Calculated properties

At the r2SCAN level, Nb at the Σ3 (111)[11̄0] symmetric tilt grain boundary of bcc Mo (substituting for Mo 1.9 Å from the boundary plane, one solute atom per 0.69 nm²) (remark: this method missed its lab check) shows a ΔE_seg (bulk Mo substitutional reference, negative = exothermic segregation) of -0.08 eV.